Relaxed structures from a DFT study of an ordered monolayer of the carboxylic acid C19H38O2 (R-COOH → RCOO* + H*, R = octadecyl, H* on a surface anion) on bare α-Al2O3(1-102)

They can include metastable forms, forms that only their symmetry keeps from distorting, and reference structures, such as a clean host or a free molecule. Many lattices were held, and may come from another functional. Learned potentials proposed many of the starting structures, and made any amorphous part.

A slab (12 Al, 19 C, 38 H and 20 O atoms), relaxed in rev-vdW-DF2 with the first 10 atoms held:
89
Lattice="4.1846 -2.2544 0 2.4292 4.5089 0 0 0 54" pbc="T T F"
O 1.942 0.214 1
O 2.412 2.869 1
Al 1.066 1.7 1.405
Al 4.136 2.955 1.405
O 3.613 -1.349 1.92
O 4.373 1.151 1.92
Al 2.884 0.315 2.686
Al 6.163 1.457 2.686
O 1.775 1.754 3.135
O 3.791 3.577 3.135
O 3.471 -0.104 4.43
O 5.491 1.722 4.425
Al 5.287 -0.198 4.816
Al 4.41 3.177 4.82
O 1.23 0.347 5.549
O 2.91 2.349 5.539
Al 3.031 0.64 6.256
Al 2.172 4.019 6.26
O 2.831 -1.291 6.624
O 4.851 0.546 6.598
O 2.389 0.926 7.961
O 2.751 3.565 7.984
Al 1.28 2.363 8.286
Al 2.146 -1.03 8.369
O 3.996 -0.738 9.033
O 4.734 1.754 9.154
Al 3.206 0.856 9.802
Al 2.392 4.338 9.825
O 1.734 -0.232 10.061
O 2.214 2.413 10.218
H 1.464 2.276 10.855
O 3.949 0.321 11.494
O 3.582 -1.91 11.584
C 3.381 -0.731 12.006
H 3.278 2.759 12.781
H 2.017 0.484 13.028
C 2.528 -0.476 13.216
C 3.953 2.965 13.629
H 4.473 2.017 13.851
H 3.232 -0.262 14.047
H 1.386 2.244 14.544
H 0.231 -0.103 14.583
C 3.155 3.45 14.842
C 2.102 2.473 15.358
H 2.582 1.511 15.621
H 3.854 3.692 15.668
H 3.763 -0.477 16.342
H 5.033 1.71 16.301
C 5.528 0.757 16.571
C 4.491 -0.212 17.135
H 0.802 1.092 17.411
H 2.069 3.27 17.368
H 1.973 -0.886 18.111
H 3.247 1.294 18.069
C 3.739 0.341 18.345
C 2.699 -0.625 18.908
H 4.466 0.601 19.14
H 3.192 -1.577 19.185
H 1.454 0.88 19.841
H 2.604 3.214 19.878
C 1.945 -0.073 20.117
C 3.331 3.469 20.675
H 2.669 0.185 20.915
H 3.822 2.515 20.947
H 3.845 -1.79 21.616
H 4.994 0.542 21.653
C 2.58 4.019 21.888
C 5.723 0.798 22.448
H 0.878 -0.235 22.684
H 2.03 2.098 22.72
H 3.201 0.128 23.439
H 4.483 2.302 23.392
C 4.976 1.348 23.663
C 3.936 0.381 24.23
H 4.428 -0.574 24.496
H 5.706 1.605 24.455
H 1.417 -0.279 25.249
H 2.706 1.886 25.183
C 3.2 0.932 25.451
C 2.165 -0.032 26.028
H 3.937 1.188 26.236
H 2.657 -0.99 26.284
H 0.954 1.468 27.007
H 2.087 3.789 27.089
C 1.449 0.514 27.264
C 2.852 4.048 27.84
H 2.199 0.761 28.038
H 3.332 3.107 28.155
H 6.517 2.217 28.714

A slab (12 Al, 19 C, 38 H and 20 O atoms), relaxed in rev-vdW-DF2 with the first 10 atoms held:
89
Lattice="4.1846 -2.2544 0 2.4292 4.5089 0 0 0 54" pbc="T T F"
O 1.942 0.214 1
O 2.412 2.869 1
Al 1.066 1.7 1.405
Al 4.136 2.955 1.405
O 3.613 -1.349 1.92
O 4.373 1.151 1.92
Al 2.884 0.315 2.686
Al 6.163 1.457 2.686
O 1.775 1.754 3.135
O 3.791 3.577 3.135
O 3.472 -0.105 4.427
O 5.491 1.721 4.427
Al 5.286 -0.2 4.816
Al 4.41 3.178 4.821
O 1.23 0.343 5.545
O 2.913 2.348 5.543
Al 3.031 0.638 6.256
Al 2.169 4.021 6.259
O 2.84 -1.285 6.629
O 4.85 0.536 6.595
O 2.374 0.912 7.959
O 2.749 3.578 7.981
Al 1.275 2.365 8.286
Al 2.134 -1.018 8.369
O 3.996 -0.719 9.117
O 4.72 1.766 9.075
Al 3.202 0.856 9.817
Al 2.371 4.323 9.819
O 1.719 -0.228 10.097
O 2.186 2.398 10.149
H 1.462 2.253 10.805
O 4.116 0.921 11.501
O 5.832 2.393 11.579
C 4.723 1.948 12.01
H 1.799 0.132 12.801
H 2.975 2.462 13.042
C 4.062 2.54 13.224
C 1.996 -0.551 13.644
H 3.077 -0.48 13.86
H 4.258 1.827 14.051
H 1.192 1.987 14.566
H 2.52 4.241 14.616
C 1.164 -0.154 14.866
C 1.4 1.264 15.379
H 2.468 1.395 15.638
H 3.783 3.638 15.69
H 3.653 -0.764 16.333
H 4.779 1.5 16.359
C 4.723 -0.652 16.597
C 4.965 0.75 17.153
H 0.728 0.858 17.396
H 1.849 3.115 17.421
H 3.03 0.971 18.101
H 4.159 3.229 18.137
C 4.099 1.078 18.369
C 4.346 2.478 18.93
H 4.284 0.327 19.164
H 5.416 2.585 19.195
H 1.114 0.448 19.91
H 2.416 2.698 19.887
C 3.486 2.807 20.15
C 1.304 -0.3 20.706
H 3.675 2.059 20.945
H 2.374 -0.192 20.968
H 4.68 -0.074 21.688
H 5.988 2.172 21.665
C 0.445 0.03 21.926
C 4.872 -0.823 22.483
H 1.758 1.543 22.745
H 3.065 3.791 22.722
H 2.942 -0.605 23.439
H 4.067 1.656 23.482
C 4.012 -0.498 23.703
C 4.258 0.9 24.271
H 4.201 -1.251 24.494
H 5.328 1.007 24.533
H 2.329 1.11 25.231
H 3.446 3.37 25.301
C 3.4 1.214 25.496
C 3.646 2.605 26.078
H 3.588 0.453 26.278
H 4.718 2.712 26.333
H 0.444 0.57 27.15
H 1.729 2.805 27.057
C 2.8 2.905 27.316
C 0.634 -0.217 27.898
H 2.999 2.135 28.085
H 1.684 -0.115 28.218
H 2.423 4.497 28.771

A slab (12 Al, 19 C, 38 H and 20 O atoms), relaxed in rev-vdW-DF2 with the first 10 atoms held:
89
Lattice="4.1846 -2.2544 0 2.4292 4.5089 0 0 0 54" pbc="T T F"
O 1.942 0.214 1
O 2.412 2.869 1
Al 1.066 1.7 1.405
Al 4.136 2.955 1.405
O 3.613 -1.349 1.92
O 4.373 1.151 1.92
Al 2.884 0.315 2.686
Al 6.163 1.457 2.686
O 1.775 1.754 3.135
O 3.791 3.577 3.135
O 3.471 -0.105 4.43
O 5.491 1.721 4.425
Al 5.287 -0.198 4.816
Al 4.411 3.177 4.82
O 1.23 0.346 5.549
O 2.911 2.349 5.538
Al 3.032 0.64 6.256
Al 2.171 4.018 6.258
O 2.832 -1.292 6.625
O 4.851 0.545 6.597
O 2.392 0.927 7.958
O 2.751 3.563 7.981
Al 1.282 2.361 8.285
Al 2.147 -1.032 8.366
O 4.001 -0.737 9.036
O 4.736 1.749 9.157
Al 3.206 0.848 9.807
Al 2.399 4.336 9.813
O 1.737 -0.242 10.046
O 2.219 2.41 10.218
H 1.497 2.275 10.88
O 3.879 0.337 11.539
O 3.636 -1.909 11.57
C 3.385 -0.755 12.037
H 1.537 -0.21 12.733
C 2.451 -0.618 13.209
H 4.516 1.779 13.22
H 2.83 0.179 13.873
C 4.562 2.598 13.955
H 3.553 2.676 14.396
H 4.164 -2.188 14.668
H 1.286 2.364 14.856
C 5.56 2.258 15.061
C 5.317 0.869 15.65
H 3.07 -1.49 15.865
H 4.252 0.78 15.943
H 1.965 0.644 16.572
H 3.076 2.914 16.589
C 2.009 2.788 16.854
C 1.779 1.374 17.386
H 0.713 1.252 17.655
H 6.002 1.266 17.663
H 2.6 -1.121 18.311
H 3.718 1.145 18.322
C 2.651 1.025 18.591
C 2.416 -0.388 19.122
H 1.349 -0.507 19.394
H 2.464 1.756 19.402
H 4.356 -0.62 20.056
H 5.666 1.627 20.067
C 3.289 -0.734 20.328
C 5.48 2.367 20.871
H 3.107 0.003 21.135
H 4.412 2.251 21.139
H 0.802 -0.109 21.814
H 2.114 2.134 21.828
C 6.348 2.029 22.082
C 1.926 2.877 22.629
H 3.731 -1.739 22.884
H 5.043 0.506 22.898
H 2.75 0.394 23.601
H 3.863 2.66 23.572
C 2.795 2.545 23.841
C 2.56 1.141 24.397
H 2.608 3.29 24.64
H 1.491 1.026 24.664
H 4.494 0.932 25.344
H 3.386 -1.334 25.399
C 3.426 0.82 25.614
C 3.188 -0.577 26.184
H 2.119 -0.69 26.445
H 3.239 1.573 26.404
H 0.927 1.471 27.149
H 2.218 3.703 27.228
C 4.043 -0.887 27.413
C 6.214 2.23 27.985
H 3.849 -0.124 28.191
H 5.167 2.123 28.31
H 2.675 4.273 28.853

A slab (36 Al, 38 C, 76 H and 58 O atoms), relaxed in rev-vdW-DF2 with the first 30 atoms held:
208
Lattice="12.5537 -6.7633 0 2.4292 4.5089 0 0 0 54" pbc="T T F"
O 10.311 -4.295 1
O 6.126 -2.041 1
O 10.781 -1.64 1
O 1.942 0.214 1
O 6.597 0.615 1
O 2.412 2.869 1
Al 9.435 -2.809 1.405
Al 12.505 -1.554 1.405
Al 5.251 -0.554 1.405
Al 8.32 0.701 1.405
Al 1.066 1.7 1.405
Al 4.136 2.955 1.405
O 11.982 -5.858 1.92
O 7.798 -3.603 1.92
O 12.742 -3.358 1.92
O 3.613 -1.349 1.92
O 8.558 -1.104 1.92
O 4.373 1.151 1.92
Al 11.253 -4.194 2.686
Al 14.532 -3.052 2.686
Al 7.069 -1.94 2.686
Al 10.348 -0.797 2.686
Al 2.884 0.315 2.686
Al 6.163 1.457 2.686
O 10.144 -2.755 3.135
O 12.16 -0.932 3.135
O 5.96 -0.501 3.135
O 7.975 1.322 3.135
O 1.775 1.754 3.135
O 3.791 3.577 3.135
O 11.84 -4.606 4.421
O 13.856 -2.786 4.424
O 7.66 -2.352 4.43
O 9.674 -0.537 4.429
O 3.478 -0.114 4.433
O 5.488 1.713 4.437
Al 13.648 -4.71 4.819
Al 9.474 -2.45 4.821
Al 12.784 -1.32 4.817
Al 5.289 -0.212 4.821
Al 8.601 0.924 4.816
Al 4.4 3.176 4.819
O 9.6 -4.154 5.542
O 5.418 -1.915 5.548
O 7.098 0.091 5.548
O 1.23 0.337 5.522
O 2.91 2.339 5.528
O 11.282 -2.153 5.551
Al 14.715 -2.743 6.238
Al 3.031 0.633 6.239
Al 6.341 1.758 6.247
Al 11.398 -3.856 6.268
Al 7.23 -1.609 6.261
Al 10.552 -0.498 6.269
O 11.208 -5.781 6.598
O 13.211 -3.967 6.605
O 7.038 -3.539 6.593
O 9.039 -1.7 6.646
O 2.832 -1.296 6.635
O 4.853 0.522 6.639
O 2.345 0.92 7.913
O 6.976 1.343 7.938
O 2.743 3.628 7.924
O 10.714 -3.61 7.99
O 6.532 -1.382 7.999
O 11.133 -0.866 7.981
Al 10.534 -5.504 8.312
Al 6.388 -3.284 8.282
Al 13.802 -4.351 8.354
Al 9.662 -2.137 8.394
Al 2.081 -1.014 8.354
Al 5.44 0.051 8.367
O 13.064 -2.688 9.046
O 12.303 -5.197 9.137
O 8.116 -2.956 9.109
O 3.948 -0.753 9.147
O 8.873 -0.416 9.149
O 4.681 1.762 9.116
Al 3.051 0.966 9.645
Al 6.486 1.966 9.625
Al 2.366 4.308 9.826
Al 11.581 -3.485 9.857
Al 7.367 -1.266 9.871
Al 10.655 -0.218 9.869
O 2.187 2.456 10.049
O 10.535 -2.041 10.105
O 1.729 -0.216 10.08
O 6.345 0.207 10.1
O 10.085 -4.714 10.216
O 5.803 -2.443 10.222
H 10.398 -5.425 10.847
H 6.069 -3.14 10.868
O 7.749 -3.919 11.533
O 13.967 -2.135 11.471
O 12.36 -3.714 11.602
O 8.008 -1.679 11.607
C 13.503 -3.264 11.934
C 8.266 -2.849 12.044
H 1.428 0.842 12.158
H 2.856 3.042 12.601
H 10.223 -2.844 12.722
C 1.831 2.812 12.936
H 2.695 -1.314 12.953
H 3.791 0.931 12.994
H 11.553 -0.642 13.058
C 1.665 1.309 13.125
C 9.229 -3.009 13.188
C 2.954 0.704 13.688
C 9.169 -4.383 13.849
H 0.813 1.089 13.793
H 14.273 -3.406 13.891
H 9.089 -2.174 13.897
H 5.032 -1.185 13.875
C 2.896 -0.805 13.917
H 6.382 1.063 13.965
H 11.284 -4.634 14.176
H 10.648 0.028 14.409
H 12.452 -2.311 14.497
C 4.171 -1.365 14.549
H 2.035 -1.042 14.572
H 3.221 1.205 14.639
C 10.349 -4.708 14.763
C 6.511 1.657 14.891
H 6.207 -3.248 15.061
H 7.482 -0.965 15.218
C 12.641 -1.612 15.335
H 12.333 -6.5 15.522
H 4.388 -0.797 15.475
H 5.597 1.481 15.493
H 10.432 -3.97 15.584
H 13.454 -4.187 15.69
C 7.72 1.14 15.672
H 11.733 -1.667 15.966
C 13.846 -2.105 16.134
C 7.585 -0.319 16.111
H 9.695 -0.698 16.411
H 3.283 2.791 16.546
C 13.713 -3.566 16.568
H 8.498 -2.919 16.555
H 5.44 -2.735 16.568
H 2.091 0.575 16.637
H 6.639 -0.439 16.677
H 11.574 -5.97 17.02
C 8.748 -0.808 16.974
C 2.419 2.633 17.222
H 12.856 -3.67 17.261
C 8.603 -2.258 17.438
H 4.437 0.733 17.562
C 2.311 1.146 17.56
H 10.716 -2.625 17.728
H 3.297 -1.497 17.66
H 9.51 -4.844 17.866
H 8.85 -0.149 17.859
H 7.659 -2.368 18.006
H 2.651 3.206 18.14
C 3.563 0.579 18.226
H 1.439 0.985 18.225
C 9.773 -2.741 18.297
C 3.445 -0.902 18.583
H 5.566 -1.313 18.746
C 9.642 -4.195 18.752
H 6.819 0.972 18.87
H 11.764 -4.553 18.968
H 12.993 -2.272 19.09
H 3.78 1.159 19.144
H 9.877 -2.084 19.182
H 2.53 -1.056 19.187
H 8.716 -4.313 19.348
C 4.65 -1.439 19.356
C 10.84 -4.688 19.565
C 6.942 1.605 19.771
H 6.63 -3.283 20.012
C 13.161 -1.645 19.987
H 7.882 -1.004 20.144
H 0.306 0.253 20.098
H 1.549 2.524 20.226
H 4.804 -0.819 20.26
H 6.01 1.478 20.357
H 10.97 -4.051 20.46
H 12.261 -1.782 20.618
C 8.126 1.1 20.596
C 14.394 -2.155 20.733
C 7.999 -0.359 21.036
H 3.885 2.774 21.135
C 1.755 3.134 21.127
H 10.12 -0.707 21.276
H 2.746 0.508 21.3
H 8.957 -2.949 21.42
H 5.815 -2.767 21.491
H 12.132 -6.049 21.638
H 7.068 -0.485 21.622
H 13.44 -3.784 21.798
C 3.021 2.613 21.808
C 9.19 -0.842 21.863
C 2.936 1.135 22.187
C 9.087 -2.3 22.308
H 11.213 -2.635 22.501
H 10.082 -4.904 22.676
H 3.869 0.781 22.655
H 3.226 3.218 22.71
H 9.304 -0.195 22.753
H 8.17 -2.436 22.915
H 2.114 0.955 22.898
C 10.3 -2.777 23.109
C 10.198 -4.237 23.546
H 10.427 -2.13 23.997
H 11.095 -4.56 24.099
H 9.325 -4.396 24.199

A slab (36 Al, 38 C, 76 H and 58 O atoms), relaxed in rev-vdW-DF2 with the first 30 atoms held:
208
Lattice="-5.94 9.0178 0 -6.6137 -2.2544 0 0 0 54" pbc="T T F"
O -4.201 0.615 1
O -2.243 2.468 1
O -8.386 2.869 1
O -6.427 4.723 1
O -10.612 6.977 1
O -5.957 7.378 1
Al -5.548 -0.554 1.405
Al -2.478 0.701 1.405
Al -6.662 2.955 1.405
Al -3.119 3.955 1.405
Al -10.847 5.209 1.405
Al -7.303 6.209 1.405
O -7.185 -1.349 1.92
O -6.425 1.151 1.92
O -4.756 3.16 1.92
O -8.941 5.415 1.92
O -3.996 5.66 1.92
O -8.181 7.914 1.92
Al -7.914 0.315 2.686
Al -4.635 1.457 2.686
Al -8.82 3.712 2.686
Al -5.485 4.824 2.686
Al -9.669 7.078 2.686
Al -6.391 8.221 2.686
O -4.839 -0.501 3.135
O -2.823 1.323 3.135
O -9.023 1.754 3.135
O -7.008 3.577 3.135
O -11.192 5.831 3.135
O -6.594 6.263 3.135
O -7.327 -0.103 4.428
O -5.311 1.721 4.43
O -9.491 3.971 4.43
O -4.894 4.408 4.427
O -9.075 6.66 4.425
O -7.069 8.48 4.431
Al -5.517 -0.197 4.818
Al -2.205 0.934 4.816
Al -6.387 3.186 4.821
Al -3.082 4.313 4.823
Al -10.572 5.428 4.817
Al -7.264 6.55 4.82
O -3.702 0.101 5.536
O -2.95 2.603 5.542
O -7.136 4.852 5.545
O -5.458 6.85 5.538
O -11.326 7.107 5.519
O -7.883 2.348 5.553
Al -9.515 7.405 6.222
Al -6.209 8.524 6.225
Al -7.772 0.648 6.268
Al -4.444 1.769 6.256
Al -8.628 4.014 6.275
Al -5.328 5.153 6.268
O -5.955 0.541 6.623
O -1.345 0.969 6.613
O -5.523 3.233 6.611
O -3.513 5.039 6.633
O -9.714 5.482 6.605
O -7.706 7.301 6.634
O -4.264 -1.325 7.899
O -5.606 8.126 7.906
O -8.46 0.877 7.999
O -3.852 1.392 7.963
O -8.026 3.639 7.969
O -6.014 5.398 7.993
Al -2.046 1.247 8.311
Al -6.222 3.524 8.313
Al -10.402 5.739 8.322
Al -5.358 0.132 8.352
Al -9.53 2.363 8.39
Al -7.099 6.845 8.372
O -10.29 4.05 9.045
O -6.115 1.814 9.051
O -8.606 6.058 9.139
O -6.886 -0.71 9.16
O -1.928 -0.417 9.162
O -4.452 3.8 9.185
Al -9.481 7.725 9.635
Al -5.951 8.754 9.643
Al -7.608 1.017 9.831
Al -4.377 2.034 9.822
Al -8.566 4.28 9.86
Al -5.166 5.559 9.875
O -4.428 0.193 10.052
O -8.63 2.445 10.062
O -10.84 6.57 10.061
O -6.229 6.999 10.059
O -2.527 2.075 10.241
O -6.695 4.332 10.225
H -2.355 1.409 10.933
H -6.441 3.689 10.927
O -6.866 0.799 11.572
O -5.125 2.257 11.583
O -9.194 4.525 11.615
O -4.466 5.499 11.602
C -5.808 1.285 12.092
C -10.082 3.794 12.178
H -4.356 -0.962 12.38
H -3.249 0.352 12.852
H -9.037 1.619 12.878
C -4.12 -0.244 13.184
C -5.329 0.692 13.39
H -8.576 6.469 13.44
C -9.891 3.471 13.635
H -6.153 0.122 13.84
H -3.928 3.654 13.768
C -2.978 4.215 13.771
H -9.048 4.064 14.016
H -5.043 1.512 14.071
H -7.584 7.759 14.138
H -1.556 1.969 14.242
H -4.186 5.988 14.204
C -8.473 7.126 14.325
C -3.775 -1.01 14.46
H -7.028 4.754 14.616
H -10.579 7.372 14.734
H -7.789 2.165 14.929
C -8.763 1.644 15.012
C -1.903 2.403 15.202
H -3.635 -0.302 15.301
H -0.184 0.243 15.441
H -2.858 1.896 15.432
H -6.104 6.019 15.431
C -7.006 5.385 15.527
C -8.248 6.274 15.575
H -9.141 5.639 15.741
H -9.25 2.057 15.918
H -5.714 2.921 15.867
H -6.57 0.423 16.104
C -7.496 -0.154 16.299
C -0.534 0.62 16.423
H -8.183 6.933 16.463
H -4.749 4.179 16.65
H -11.299 5.26 16.61
H -1.448 0.044 16.659
C -5.67 3.576 16.76
C -6.884 4.501 16.768
H -7.803 3.893 16.872
H -4.431 1.1 17.131
H -5.17 -1.328 17.246
H -7.878 0.216 17.271
C -6.08 -1.915 17.479
C -11.655 5.625 17.594
H -6.844 5.144 17.67
H -9.906 3.47 17.807
H -5.953 7.296 17.825
H -3.439 2.364 17.873
C -4.363 1.771 18.011
C -5.565 2.714 18.018
H -6.494 2.124 18.136
H -3.095 -0.676 18.37
H -9.671 5.906 18.409
H -6.434 -1.549 18.464
C -10.591 5.34 18.651
C -10.255 3.856 18.785
H -5.506 3.373 18.907
H -4.564 5.548 19.024
H -2.104 0.596 19.099
H -8.554 1.661 19.053
C -3.021 -0.006 19.25
C -4.232 0.925 19.276
H -5.154 0.329 19.418
H -8.264 4.108 19.596
H -10.938 5.723 19.632
H -7.651 6.583 19.592
C -9.197 3.568 19.849
C -8.894 2.081 20.021
H -4.16 1.593 20.157
H -3.215 3.799 20.274
H -6.671 7.861 20.324
H -7.266 -0.151 20.358
C -2.864 -0.852 20.512
C -7.581 7.249 20.475
H -9.716 7.556 20.661
H -6.896 2.31 20.814
H -9.536 3.982 20.819
H -6.248 4.822 20.824
C -7.84 1.802 21.091
C -7.567 0.316 21.317
H -2.793 -0.184 21.393
H -5.921 -1.902 21.63
H -1.893 2.067 21.618
H -5.28 6.112 21.55
C -6.186 5.494 21.703
C -7.417 6.4 21.735
H -8.322 5.781 21.881
H -8.162 2.26 22.047
H -5.551 0.557 22.063
H -4.789 3.087 22.074
C -6.488 0.052 22.367
C -6.207 -1.433 22.594
H -7.357 7.065 22.619
H -0.525 0.315 22.912
C -4.769 3.772 22.938
H -3.856 4.386 22.854
H -10.496 5.339 22.898
C -6.018 4.652 22.968
H -6.916 4.021 23.104
H -4.178 -1.197 23.297
H -6.789 0.519 23.325
C -5.108 -1.697 23.624
H -4.679 3.157 23.847
H -5.978 5.321 23.847
C -10.782 5.832 23.843
H -5.069 7.575 24.222
H -5.39 -1.225 24.583
H -9.969 5.663 24.566

A slab (36 Al, 38 C, 76 H and 58 O atoms), relaxed in rev-vdW-DF2 with the first 30 atoms held:
208
Lattice="12.5537 -6.7633 0 2.4292 4.5089 0 0 0 54" pbc="T T F"
O 10.311 -4.295 1
O 6.126 -2.041 1
O 10.781 -1.64 1
O 1.942 0.214 1
O 6.597 0.615 1
O 2.412 2.869 1
Al 9.435 -2.809 1.405
Al 12.505 -1.554 1.405
Al 5.251 -0.554 1.405
Al 8.32 0.701 1.405
Al 1.066 1.7 1.405
Al 4.136 2.955 1.405
O 11.982 -5.858 1.92
O 7.798 -3.603 1.92
O 12.742 -3.358 1.92
O 3.613 -1.349 1.92
O 8.558 -1.104 1.92
O 4.373 1.151 1.92
Al 11.253 -4.194 2.686
Al 14.532 -3.052 2.686
Al 7.069 -1.94 2.686
Al 10.348 -0.797 2.686
Al 2.884 0.315 2.686
Al 6.163 1.457 2.686
O 10.144 -2.755 3.135
O 12.16 -0.932 3.135
O 5.96 -0.501 3.135
O 7.975 1.322 3.135
O 1.775 1.754 3.135
O 3.791 3.577 3.135
O 11.84 -4.608 4.421
O 13.855 -2.789 4.425
O 7.66 -2.35 4.427
O 9.674 -0.536 4.43
O 3.479 -0.113 4.433
O 5.49 1.715 4.437
Al 13.647 -4.713 4.82
Al 9.473 -2.453 4.82
Al 12.784 -1.323 4.816
Al 5.29 -0.207 4.822
Al 8.604 0.927 4.816
Al 4.4 3.177 4.821
O 9.601 -4.159 5.539
O 5.422 -1.911 5.548
O 1.228 0.337 5.522
O 2.908 2.338 5.529
O 11.282 -2.156 5.551
O 7.103 0.096 5.551
Al 14.714 -2.747 6.24
Al 3.031 0.633 6.241
Al 6.342 1.766 6.247
Al 11.396 -3.861 6.266
Al 7.23 -1.604 6.258
Al 10.553 -0.501 6.266
O 11.209 -5.785 6.597
O 13.206 -3.97 6.611
O 7.046 -3.534 6.593
O 9.039 -1.715 6.635
O 2.831 -1.293 6.635
O 4.856 0.526 6.638
O 2.342 0.917 7.912
O 6.978 1.362 7.941
O 2.735 3.628 7.923
O 10.706 -3.618 7.992
O 6.532 -1.379 8.001
O 11.14 -0.863 7.977
Al 10.538 -5.515 8.309
Al 6.384 -3.276 8.274
Al 13.8 -4.356 8.363
Al 9.644 -2.147 8.387
Al 2.07 -1.011 8.357
Al 5.442 0.071 8.37
O 8.859 -0.437 9.049
O 13.061 -2.682 9.065
O 4.682 1.773 9.115
O 12.283 -5.199 9.16
O 8.098 -2.961 9.177
O 3.955 -0.739 9.155
Al 3.05 0.964 9.646
Al 6.502 1.988 9.634
Al 11.572 -3.488 9.849
Al 10.631 -0.23 9.835
Al 7.371 -1.232 9.866
Al 2.357 4.288 9.857
O 2.174 2.446 10.04
O 10.524 -2.052 10.075
O 1.722 -0.217 10.077
O 6.347 0.235 10.089
O 10.046 -4.697 10.253
O 5.83 -2.413 10.265
H 10.342 -5.389 10.894
H 6.121 -3.124 10.894
O 9.764 0.123 11.509
O 12.314 -3.648 11.59
O 14.071 -2.216 11.573
O 8.101 -1.406 11.609
C 13.422 -3.227 12.059
C 9.169 -0.892 12.06
H 1.438 0.944 12.235
H 3.036 1.687 12.42
H 9.683 -3.493 12.839
C 2.079 1.494 12.939
H 4.71 3.276 13.091
H 10.878 -1.251 13.207
C 13.967 -3.921 13.28
C 9.792 -1.404 13.325
H 3.912 -0.608 13.37
C 9.501 -2.847 13.715
C 2.919 -0.734 13.847
H 2.127 3.51 13.789
H 13.118 -4.124 13.953
H 8.435 -2.97 13.98
H 9.492 -0.702 14.131
H 5.46 0.981 14.065
C 2.322 0.636 14.178
H 10.543 -5.346 14.307
H 7.08 1.593 14.421
H 11.453 -3.016 14.603
H 1.359 0.488 14.706
C 6.057 1.503 14.838
C 10.411 -3.269 14.87
H 2.982 1.165 14.893
C 3.045 -1.615 15.088
C 10.341 -4.752 15.222
H 6.128 -1.282 15.164
H 9.315 -5.016 15.542
H 7.725 -0.656 15.59
H 4.472 2.783 15.55
H 13.745 -2.729 15.731
H 10.187 -2.662 15.77
H 3.663 -1.093 15.845
H 12.363 -4.912 15.972
C 6.68 -0.734 15.951
C 6.089 0.665 16.116
C 11.338 -5.161 16.308
H 6.695 -3.509 16.372
H 5.059 0.576 16.513
C 13.702 -2.136 16.662
H 8.288 -2.868 16.788
H 6.66 1.209 16.895
H 2.175 2.092 16.958
C 7.243 -2.935 17.145
H 12.718 -2.367 17.114
H 0.817 -0.12 17.124
H 11.172 -4.552 17.218
C 6.651 -1.532 17.254
H 5.605 -1.602 17.612
H 9.704 -1.181 17.624
C 2.268 4.159 17.59
C 2.198 2.665 17.906
H 7.197 -0.969 18.038
H 11.292 -0.513 18.021
H 3.201 0.079 18.207
H 4.312 2.35 18.241
H 13.791 -4.322 18.411
C 10.248 -0.587 18.385
H 12.367 -6.535 18.533
C 7.211 -3.698 18.468
H 8.593 0.737 18.823
C 3.356 2.167 18.768
H 10.271 -3.328 18.885
C 3.251 0.687 19.133
H 7.749 -3.113 19.239
H 11.87 -2.665 19.243
H 4.182 -1.91 19.543
H 5.361 0.334 19.458
C 10.835 -2.735 19.632
C 10.232 -1.335 19.718
H 2.293 0.508 19.66
H 3.404 2.766 19.698
C 4.407 0.196 20.004
H 10.89 -5.476 20.122
H 9.19 -1.404 20.088
H 12.49 -4.796 20.443
C 4.274 -1.263 20.438
H 10.782 -0.744 20.476
H 6.38 -1.665 20.719
C 11.465 -4.879 20.858
H 7.558 0.647 20.945
H 4.481 0.836 20.904
C 10.851 -3.484 20.963
H 3.327 -1.39 20.998
H 14.036 -3.122 21.31
C 5.439 -1.747 21.299
H 9.817 -3.563 21.353
H 11.411 -2.891 21.712
H 0.645 -0.184 21.713
C 7.706 1.329 21.804
H 7.381 -3.623 22.019
C 14.58 -2.511 22.051
C 11.523 -5.633 22.186
H 5.56 -1.068 22.165
H 8.526 -1.272 22.359
H 6.78 1.259 22.407
H 12.929 -1.215 22.596
C 8.892 0.845 22.638
H 12.092 -5.033 22.921
H 2.019 3.704 23.006
C 8.721 -0.569 23.192
H 10.822 -1.032 23.338
H 6.633 -2.962 23.476
H 9.564 -3.195 23.762
H 7.818 -0.604 23.833
C 9.929 -1.056 23.991
C 9.75 -2.461 24.562
H 10.136 -0.345 24.811
H 10.642 -2.791 25.118
H 8.892 -2.501 25.252
